DFT results

Ba2PtAs2 (C2/m, #12) / r2SCAN+rVV10 / average interband dielectric loss factor ε″ over the 800–2500 nm band: 11